the reaction SiClCH3* → CH3* + SiCl* on Co/Si-terminated CoSi2(110); harmonic transition-state theory on optB88-vdW//rev-vdW-DF2 (remark: the same calculation in rev-vdW-DF2 missed its lab check on barriers); log10 of the forward rate constant in s⁻¹ (200 °C) 1.4; log10 of the forward rate constant in s⁻¹ (300 °C) 3.3; log10 of the forward rate constant in s⁻¹ (400 °C) 4.6; log10 of the backward rate constant in s⁻¹ (300 °C, per site at unit coverages) 3.1
formation of cyclo[C(CH3)CH2CH2CH2CH]* and H* from cyclo[C(CH3)CH2CH2CH2CH2]* on the Rh(100) facet; harmonic transition-state theory on rev-vdW-DF2 (remark: this method missed its lab check on barriers); log10 of the forward rate constant in s⁻¹ (200 °C) 12.3; log10 of the forward rate constant in s⁻¹ (300 °C) 12.4; log10 of the forward rate constant in s⁻¹ (400 °C) 12.5; log10 of the backward rate constant in s⁻¹ (300 °C, per site at unit coverages) 6.7
*MoO2Br2 → *MoO2Br + *Br on CO*-precovered Mo(321), 7.2 CO* nm⁻², A = 1.11 nm²; harmonic transition-state theory on RPBE//rev-vdW-DF2 (remark: the layer rearranges into a higher form than its reference, and a lower one may exist; it may split as it lands; the saddle has no imaginary mode on a rigid slab; may be too fast, as any rise to the separated fragments isn't counted); log10 of the forward rate constant in s⁻¹ (200 °C) 5.0; log10 of the forward rate constant in s⁻¹ (300 °C) 6.3; log10 of the forward rate constant in s⁻¹ (400 °C) 7.2
Ni(iPr-amd)2* → Ni(CH3CH(CH3)NC(CH3)NC(CH3)CH3)(iPr-amd)* + H* on the mixed Al/Ni-terminated NiAl(110) surface bearing 2.4 CH3 per nm², 1.64 nm² cell, iPr-amd: N,N'-diisopropylacetamidinate; harmonic transition-state theory on rev-vdW-DF2 (remark: this method missed its lab check on clean surfaces' barriers; the barrier may be far too high, as the path may not begin at the reactant's lowest pose; the surface itself rearranges; may be too fast, as any rise to the separated fragments isn't counted); log10 of the forward rate constant in s⁻¹ (200 °C) 2.0; log10 of the forward rate constant in s⁻¹ (300 °C) 4.1; log10 of the forward rate constant in s⁻¹ (400 °C) 5.7
the reaction SiH(CH3)3* → Si(CH3)3* + H* on Ir(111) precovered with 7.8 Cl per nm², 1.03 nm² cell; harmonic transition-state theory on optB88-vdW//rev-vdW-DF2 (remark: the same calculation in rev-vdW-DF2 missed its lab check on clean surfaces' barriers; the search may have missed a lower arrangement of the layer; may be too fast, as any rise to the separated fragments isn't counted); log10 of the forward rate constant in s⁻¹ (200 °C) 6.0; log10 of the forward rate constant in s⁻¹ (300 °C) 6.7; log10 of the forward rate constant in s⁻¹ (400 °C) 7.2
the reaction CH3OH* → CH3O* + H* on Ru(10-15) precovered with 1.8 (EtCp) per nm², 1.69 nm² cell; harmonic transition-state theory on rev-vdW-DF2 (remark: this method missed its lab check on clean surfaces' barriers); log10 of the forward rate constant in s⁻¹ (200 °C) 9.6; log10 of the forward rate constant in s⁻¹ (300 °C) 10.2; log10 of the forward rate constant in s⁻¹ (400 °C) 10.6; log10 of the backward rate constant in s⁻¹ (300 °C, per site at unit coverages) 0.0
reaction AlH3(N(CH3)3)* → AlH2(N(CH3)3)* + H* on Al-terminated θ-CuAl2(001) precovered with 6.2 I per nm², A = 1.46 nm²; harmonic transition-state theory on r2SCAN+rVV10//rev-vdW-DF2 (remark: the same calculation in rev-vdW-DF2 missed its lab check on clean surfaces' barriers; the layer rearranges into a higher form than its reference, and a lower one may exist; may be too fast, as any rise to the separated fragments isn't counted); log10 of the forward rate constant in s⁻¹ (200 °C) 4.8; log10 of the forward rate constant in s⁻¹ (300 °C) 6.2; log10 of the forward rate constant in s⁻¹ (400 °C) 7.2
Ti(CH3)Cl3(a) → Ti(CH3)Cl2(a) + Cl(a) on TiN(100)-N/Ti; harmonic transition-state theory on r2SCAN+rVV10//rev-vdW-DF2 (remark: the same calculation in rev-vdW-DF2 missed its lab check on barriers); log10 of the forward rate constant in s⁻¹ (200 °C) 1.3; log10 of the forward rate constant in s⁻¹ (300 °C) 3.5; log10 of the forward rate constant in s⁻¹ (400 °C) 5.0; log10 of the backward rate constant in s⁻¹ (300 °C, per site at unit coverages) 10.1; log10 of the reaction probability per collision from the gas (300 °C) 0.0
reaction Hf(NH3)Cp2Cl* → Hf(NH2)Cp2Cl* + H* on Hf/N-terminated HfN(100); harmonic transition-state theory on optB88-vdW//rev-vdW-DF2 (remark: the same calculation in rev-vdW-DF2 missed its lab check on barriers); log10 of the forward rate constant in s⁻¹ (200 °C) 4.8; log10 of the forward rate constant in s⁻¹ (300 °C) 6.3; log10 of the forward rate constant in s⁻¹ (400 °C) 7.3; log10 of the backward rate constant in s⁻¹ (300 °C, per site at unit coverages) -17.1
reaction Ti(CH3)2Cp2* → Ti(CH2)(CH3)Cp2* + H* on Si-terminated C54-TiSi2(111) precovered with 13.2 H per nm², A = 1.82 nm²; harmonic transition-state theory on RPBE//rev-vdW-DF2 (remark: the surface itself rearranges; the layer rearranges into a lower form than its reference; the layer has a lower arrangement that the search missed; the barrier may be too high, as the path starts above the reactants' lowest state; counts from the reactant's rearranged layer; the top may be too high, as its layer is in a higher form than the reactant's; the search may have missed a lower arrangement of the layer; may include a further rebuilding of the surface; only an estimate, as no saddle converged; may be too fast, as any rise to the separated fragments isn't counted; the reactant is unbound in this method, so this means little); log10 of the forward rate constant in s⁻¹ (200 °C) -10.1; log10 of the forward rate constant in s⁻¹ (300 °C) -6.1; log10 of the forward rate constant in s⁻¹ (400 °C) -3.4
SiH3N(CH3)2* → SiH2N(CH3)2* + H* on Cl-precovered Ni/Si-terminated NiSi(111) (6.9 Cl/nm²), A = 1.16 nm²; harmonic transition-state theory on RPBE//rev-vdW-DF2 (remark: the surface itself rearranges; the layer rearranges into a higher form than its reference, and a lower one may exist; may be too fast, as any rise to the separated fragments isn't counted; the reactant is unbound in this method, so this means little); log10 of the forward rate constant in s⁻¹ (200 °C) -2.2; log10 of the forward rate constant in s⁻¹ (300 °C) 0.2; log10 of the forward rate constant in s⁻¹ (400 °C) 1.9
the reaction SiH3N(CH3)2* → SiH2N(CH3)2* + H* on Si-terminated tetragonal MoSi2(112) precovered with 4.0 N(CH3)2 per nm², 1.24 nm² cell; harmonic transition-state theory on RPBE//rev-vdW-DF2 (remark: the surface itself rearranges; may be too fast, as any rise to the separated fragments isn't counted; the reactant is unbound in this method, so this means little); log10 of the forward rate constant in s⁻¹ (200 °C) -12.6; log10 of the forward rate constant in s⁻¹ (300 °C) -8.5; log10 of the forward rate constant in s⁻¹ (400 °C) -5.6
RuCl(CO)3* → RuCl(CO)2* + CO* on Al/Ru-terminated RuAl(110); harmonic transition-state theory on rev-vdW-DF2 (remark: this method missed its lab check on barriers); log10 of the forward rate constant in s⁻¹ (200 °C) 11.8; log10 of the forward rate constant in s⁻¹ (300 °C) 12.0; log10 of the forward rate constant in s⁻¹ (400 °C) 12.2; log10 of the backward rate constant in s⁻¹ (300 °C, per site at unit coverages) 10.0
the reaction Al(C2H5)* → Al* + C2H5* on Al-terminated Al3Ti(110) precovered with 10.7 C per nm², 1.4 nm² cell; harmonic transition-state theory on rev-vdW-DF2 (remark: this method missed its lab check on clean surfaces' barriers; the surface itself rearranges; the layer has a lower arrangement that the search missed; may include a further rebuilding of the surface); log10 of the forward rate constant in s⁻¹ (200 °C) 4.7; log10 of the forward rate constant in s⁻¹ (300 °C) 6.0; log10 of the forward rate constant in s⁻¹ (400 °C) 7.0